Calculated properties

An O atom (bonded to 2 In and 1 Ga; 2.85 Å from the defect) at interstitial H (charge -1; as H on metal; nearest metals Zn at 1.7 Å, In at 1.8 Å, Ga at 2.8 Å, In at 3.3 Å and In at 3.4 Å) in amorphous 4:1:1 indium-gallium-zinc oxide was studied in r2SCAN (remark: not checked against measurements; a learned potential made the glass; usually not the lowest form at this charge; without the cell's charged background, about 0.2 eV higher per unit of positive charge; with the core hole its sign may differ), where its ΔE_B(O 1s, initial state) with respect to the pristine-film O average equals -0.34 eV and its ΔE_B(O 1s, initial state) with respect to the same site in the defect-free cell equals -0.02 eV.

The nearest metal to an H on metal at an O vacancy holding two H (charge 0) in amorphous gallium zinc oxide with an atomic Ga:Zn ratio of 1:1 was studied in LAK ΔSCF on r2SCAN geometries (remark: not checked against measurements; a learned potential made the glass; some sites include a lasting rearrangement of the glass), where its mean shift in Zn 2p core-electron binding energy (ΔCEBE) across 7 sites where the atom is zinc, measured from that element's average in the defect-free film equals 0.04 eV, its lower end of the range of Zn 2p binding-energy shifts ΔE_b at 7 Zn sites (zero at the Zn mean of the film without defects) equals -0.16 eV, its Zn 2p chemical shift with respect to the average Zn 2p binding energy in the defect-free film, highest of 7 sites where that atom is zinc equals 0.47 eV and its 1σ width of the Zn 2p core-level shift (CLS) distribution for the 7 sites where that species is Zn equals 0.21 eV.

TaCl₅ adsorbed on the hydroxylated (101̄0) surface of wurtzite ZnO carrying 3.0 terminal OH, 3.0 bridging OH and 3.0 H₂O per nm² (coverage 0.75 per nm², intact) was studied in HSE06-D3//r2SCAN+rVV10 (remark: not checked against measurements; a bond of the surface opens), where its adsorption energy (negative if bound) equals -2.71 eV.

Within LDA, the polar Pca2₁ phase of ZrO₂ with 3.12 cat.% Be and compensating vacancies on 1.56% of O sites ((001) film at 0% biaxial strain, one quasi-random Zr31BeO63 cell, uniform polarization reversal with oxygen crossing the cation planes, through Pbcm) (remark: the same calculation in r2SCAN+rVV10 missed its lab check; real films switch at far lower fields) is found to have a theoretical intrinsic coercivity from the steepest slope of the polarization-reversal path, forward of 22.9 MV/cm and an E_c,int from the path's maximum slope, backward direction of 13.3 MV/cm.

Within HSE06, the W_Hf defect in hafnium(IV) oxide (HfO₂) [Pca2₁] (charge 0, spin 1, about C1 symmetry, nucleus: Hf with 7 O at 2.03 to 2.25 Å, 3.48 Å from the atom with the most spin) (remark: hardly checked against measurements for such a metal; the electron may be partly the host's own; the isotropic part lacks core polarization) is found to have an isotropic component of the ¹⁷⁷Hf hyperfine tensor of 6.88 MHz and a ¹⁷⁷Hf anisotropic hyperfine parameter b (A∥ = a + 2b) of 0.32 MHz.

The reaction O-H* + ZrCp(NMe2)3 → O-Zr(C5H5)(NMe2)2* + HNMe2 (first ligand exchange) on hydroxylated monoclinic ZrO2(-111), with 4.5 bridging OH per nm² (1.33 nm² cell) was studied in HSE06-D3(BJ)//r2SCAN+rVV10 (remark: r2SCAN+rVV10 missed its lab check on barriers; the path ends above the lowest product, and the step's own rise may be far lower; the saddle covers only part of the step; the saddle may be that of another motion), where its overall barrier height, largest energy difference between any state and a later, higher one, counting desorption equals 0.32 eV.

The recoil ejection of Mo from the surface of uncovered Mo(211) substrate (kick along the outward normal to the Mo atom, which has 12 Mo-Mo bonds to the surface and lies 1.05 Å below the highest atom, 0.97 nm² cell at 0 K) was studied in r2SCAN+rVV10 on r2SCAN geometries (remark: the same calculation in r2SCAN missed its lab check on differences between elements' cohesive energies), where its rigid dissociation energy for loss of neutral Mo (no atoms relaxed) equals 8.78 eV.

Within r2SCAN+rVV10, a Sb atom (in C8H24GeO2SbSi2; bonded to Ge and 2 Si) of the adsorbed product of the step O-Ge(OMe)3* + Sb(SiMe3)3 → O-Ge(OMe)2(Sb(SiMe3)2)* + SiMe3(OMe) (earlier: Ge(OMe)4 binds at O-H and loses OMe as MeOH) on (101) surface of α-cristobalite SiO₂ with a single-silanol density of 4.9 nm⁻² (coverage 0.61 per nm²) (remark: the product may have lower forms) is found to have a bond length d(Sb-Ge) of 2.59 Å, a shortest Sb-Si bond distance of 2.60 Å, a longest Sb-Si bond distance of 2.61 Å and a height above the topmost non-hydrogen atom of the adsorbate-free surface of 3.7 Å.

The N_O-Al_Hf complex in ordered Hf₀.₅Zr₀.₅O₂ [Pc] (polar orthorhombic phase, Hf and Zr in alternate (001) planes, charge +3, at a 3-fold site of O, C1 symmetry, local vibrational mode: the highest of 2) was studied in r2SCAN (remark: its lab check passed, but had no case like this), where its harmonic wavenumber shift Δν for ¹⁵N-for-¹⁴N substitution at the defect's nitrogen atom equals -22.6 cm⁻¹.

Within HSE06 (partly with r2SCAN force constants) + T-matrix and Boltzmann transport, the Clᵢ defect in cubic boron monoarsenide [F4̄3m] (charge +1, no free-carrier scattering) (remark: the same calculation in r2SCAN missed its lab check on dopants that give free carriers; from a small supercell, whose images affect the defect strongly; rough, as an atom is too loosely held to be harmonic) is found to have a defect concentration for a 10% reduction in lattice thermal conductivity at room temperature of 4.8e+17 cm⁻³ and a defect concentration for a 50% reduction in lattice thermal conductivity at room temperature of 5.1e+18 cm⁻³.

the elementary step BH₂N(C(CH₃)(NCH₃))(CH₃)* → BHN(C(CH₃)(NCH₃))(CH₃)* + H* on the (101̄1) surface of ruthenium was studied in RPBE//rev-vdW-DF2 (remark: a lower, chelated state may have been missed), where its activation energy from the adsorbed reactant equals 0.17 eV.

Within r2SCAN, CdTe (F-43m) with Br replacing 3.12% of the Te atoms (4.5×10²⁰ cm⁻³) (periodic array of neutral dopants, at the undoped r2SCAN+rVV10 lattice, no spin-orbit coupling) (remark: not checked against measurements) is found to have a relative band velocity at E_F (doped/undoped, with the dopant-array band-folding correction) of 0.96, an unfolded spectral weight at the Fermi level of 85 %, a relative Br weight in the band's Fermi-surface states of 2.6 % and a band weight on replaced host atom (undoped, at FS) of 1.7 %.

Within RPBE//rev-vdW-DF2, SiClCH₃* dissociation to SiCH₃* and Cl* on C54-phase TiSi₂(131) with mixed Si/Ti termination (indexed with a < b < c) is found to have an activation energy from the adsorbed reactant of 0.05 eV.

a 4-atom Ru cluster on fluorinated α-Al2O3(0001), with 15.3 bridging F per nm² (unreacted with the surface) was studied in PBEsol (remark: the same calculation in r2SCAN+rVV10 missed its lab check; its magnetic state differs between methods), where its flat-lying to heaped or upright conversion energy equals -0.10 eV.

Within DD-PBE0 on HSE06 geometries, the Mg_Ga-Fe_Ga complex in wurtzite gallium mononitride [P6₃mc] (charge 0, spin 2, about Cs symmetry, nucleus: Mg with 4 N at 2.02 to 2.14 Å, part of the defect, 3.15 Å from the atom with the most spin) (remark: the isotropic part lacks core polarization) is found to have a ²⁵Mg isotropic hyperfine coupling constant of -0.77 MHz and an anisotropic ²⁵Mg hyperfine coupling constant b (A∥ = a + 2b) of -0.12 MHz.

the reaction Ti(HN(CH3)2)CpN* → TiCpN* + HN(CH3)2* on N/Ti-terminated TiN(100) was studied in RPBE//rev-vdW-DF2 (remark: this method puts whole depositions too far uphill), where its Δ_rE for separately adsorbed species equals -0.09 eV.

an isolated pair of neutral Lu and Re atoms (lowest electronic state found, relative to the separate atoms) was studied in scalar-relativistic PBE0 (remark: not checked against measurements), where its interaction energy at a separation of 0.9 Å equals 435.9 eV and its interaction energy at a separation of 1 Å equals 256.3 eV.

(Zn_Mg)_4 in wurtzite MgO, 16-f.u. cell (one quasi-random cell, stress-free) was studied in r2SCAN+rVV10 (remark: not checked against measurements; the wurtzite cell's phonons weren't tested), where its energy difference from the rocksalt polymorph equals 110.0 meV per formula unit.

W on Ga's site with added H near the interface of amorphous Al2O3 on β-Ga2O3(-201) (7.0 Å into the β-Ga2O3 from interface 1) was studied in HSE06 (remark: one site in one model; the passivant doesn't stay bonded at the defect; its depth differs with its charge; not checked against measurements), where its energy released on binding a free H atom, with the defect in charge state +2 both before and after equals 1.94 eV, its energy released on binding a free H atom, with the defect in charge state +1 both before and after equals 1.35 eV, its binding energy (positive if bound) relative to a free H atom (Fermi level at the VBM of β-Ga2O3) equals 4.30 eV and its binding energy (positive if bound) relative to a free H atom (Fermi level at the CBM of β-Ga2O3) equals 1.20 eV.

Within r2SCAN, C_O+H near the a-SiO₂/a-InGaZnO₄ interface (model 2) (6.6 Å into the amorphous InGaZnO4 from interface 1) (remark: one site in one model; includes a wider rearrangement of the stack; an unsure charge correction; a nearby site is lower; a lower state of another sort isn't counted; its depth differs with its charge; not checked against measurements) is found to have an energy released on binding a free H atom, with the defect in charge state +3 both before and after of 0.86 eV.

Y_1 on Ta(110) was studied in r2SCAN+rVV10, where its adatom–Ta bond length (shortest) at the most stable site equals 2.94 Å, its height h at the preferred adsorption site, above the top atom of the clean surface equals 2.38 Å, its Bader charge in the ground-state adsorption site equals 1.12 e and its absolute value of the Hirshfeld-projected spin moment on the adatom, most stable site equals 0.00 μ_B.

Within r2SCAN + T-matrix and Boltzmann transport, the Ptᵢ defect in beta-trisilicon tetranitride (neutral, 1e20 defects/cm³, averaged over directions) (remark: this method missed its lab check; may not be converged in the phonon mesh; the change in the bonds probably reaches beyond the atoms calculated; this method makes the pure crystal's conductivity far too high) is found to have an increase in inverse thermal conductivity at room temperature of 4.8 m K/kW.

the elementary step CH₃CH(CH₃)NC(CH₃)NC(CH₃)CH₃* → CH₃CH(CH₃)NC(CH₃)N* + CH₃CCH₃* over Al/Cu-terminated CuAl₂(101) (θ phase) was studied in harmonic transition-state theory on r2SCAN+rVV10//rev-vdW-DF2 (remark: the same calculation in rev-vdW-DF2 missed its lab check on barriers), where its lg(k_fwd/s⁻¹) at 200 °C equals 5.2, its lg(k_fwd/s⁻¹) at 300 °C equals 6.8, its lg(k_fwd/s⁻¹) at 400 °C equals 7.9, its log10 k_b (s⁻¹ per site, unit coverages) at 300 °C equals 3.3 and its log10 of the probability of reaction per surface impingement from the gas at 300 °C equals 0.0.

Within transition-state theory on PBEsol with r2SCAN+rVV10's prefactor, Zn_1 on Cu(111) (remark: the same calculation in r2SCAN+rVV10 missed its lab check on barriers; only a scale, as the barrier is under 3 kT) is found to have a hopping rate per path in the easiest direction at 25 °C of 1.9e+11 s⁻¹, a hopping rate per path in the easiest direction at 100 °C of 2.9e+11 s⁻¹, a hopping rate per path in the easiest direction at 250 °C of 4.7e+11 s⁻¹ and a hopping rate per path in the easiest direction at 400 °C of 6.2e+11 s⁻¹.

The etch step (*Ge)3GeF + H2O(g) → (*Ge)2GeF(OH) + *GeH (H2O breaking the Ge-Ge back bond) on Ge(111) with one F on each top Ge atom (1.25 nm² cell) was studied in transition-state theory on rev-vdW-DF2//r2SCAN+rVV10 (remark: r2SCAN+rVV10 missed its lab check on barriers), where its log10 r (r in s⁻¹ per free site) from the gas phase at 1 Torr, 25 °C equals -19.9, its log10 r (r in s⁻¹ per free site) from the gas phase at 1 Torr, 250 °C equals -10.5, its log10 r (r in s⁻¹ per free site) from the gas phase at 1 Torr, 600 °C equals -5.4, its log10 of the rate constant (s⁻¹) from the adsorbed state at 25 °C equals -16.5, its log10 of the rate constant (s⁻¹) from the adsorbed state at 250 °C equals -4.3 and its log10 of the rate constant (s⁻¹) from the adsorbed state at 600 °C equals 2.2.

Within B3LYP-D4/C-PCM with no outer waters, [CuI₂(H₂O)₃]⁰(aq) (square pyramidal, doublet) is found to have a Cu–I bond length of 2.630 Å, a shortest bond distance between copper and an aqua ligand of 2.109 Å and a max. copper–water bond length r(Cu–O_w) of 2.303 Å.

Within ωB97M-V//ωB97X-D3(BJ), the reactant complex of the gas-phase protolysis Ta((CH3)3CN)(N(CH3)2)3 + (CH3)3CNH2 → Ta((CH3)3CNH)((CH3)3CN)(N(CH3)2)2 + HN(CH3)2 (singlet) (remark: not checked against measurements) is found to have a 298 K enthalpy referenced to the isolated reactants of -41.0 kJ mol⁻¹.

Within HSE06, the Bi_Se defect in zinc-blende ZnSe is found to have a closest bismuth–zinc distance, charge state +3 of 2.75 Å, a Bi dopant offset from the lattice site at q = +3 of 1.12 Å, a closest bismuth–zinc distance, charge state +1 of 2.65 Å, a Bi dopant offset from the lattice site at q = +1 of 0.06 Å, a closest bismuth–zinc distance, charge state 0 of 2.58 Å and a Bi dopant offset from the lattice site at q = 0 of 0.05 Å.

The Bᵢ defect in zirconium(IV) silicate (ZrSiO₄) [I4₁/amd] was studied in r2SCAN with HSE06 band edges (remark: a lower state may be missing; an unsure finite-size correction; the host's gap may be too narrow), where its charge-state transition level (+3/+1) referenced to the VBM equals 4.39 eV and its charge-state transition level (+3/+1) under the CBM equals 2.06 eV.

the reaction SiHCl₃* → SiHCl₂* + Cl* on Si-terminated MnP-type RhSi(011) (axes b < a < c) precovered with 10.1 F per nm² (1.58 nm² cell) was studied in harmonic transition-state theory on r2SCAN+rVV10//rev-vdW-DF2 (remark: the same calculation in rev-vdW-DF2 missed its lab check on clean surfaces' barriers; the layer has a lower arrangement that the search missed; the surface itself rearranges; counts from the reactant's rearranged layer; the top may be too high, as its layer is in a higher form than the reactant's; may include a further rebuilding of the surface), where its log10 of the unblocked reaction probability per gas-surface encounter at 300 °C (no blocking by the layer) equals -17.4.

An O atom (neighbours Zn at 1.92 Å (which has 4 O), In at 2.06 Å (5 O), In at 2.14 Å (6 O)) in amorphous 10:1:1 indium-gallium-zinc oxide (defect-free, quenched sample 3, rearranged to a lower form, 1 eV broadening, energy scale calibrated to ZnO's measured peak) was studied in LAK with a full core hole on r2SCAN geometries (remark: such values missed their lab check; a learned potential made the glass), where its O K-edge XANES onset energy at σ = 0.25 Mb equals 531.66 eV, its center of gravity of the O K-edge absorption from 528 to 548 eV equals 538.50 eV, its energy position of peak 1 of 4 in the O K-edge X-ray absorption near-edge structure equals 533.6 eV, its O K-edge photoabsorption peak location (no. 2 of 4) equals 536.4 eV, its O K-edge absorption peak energy (3rd of 4 peaks) equals 538.3 eV and its O K-edge XAS peak position (4th of 4 peaks) equals 545.3 eV.

SnS-type monolayer SnS (at +2% strain along the zigzag axis with the other axis held, in a form that is relaxed from a start with the two planes slid opposite ways, and the metals close together between the chalcogens, on the polar form's lattice) was studied in r2SCAN+rVV10 (remark: not checked against measurements), where its relative energy (polar phase set to zero) equals 392.41 meV per 4-atom cell.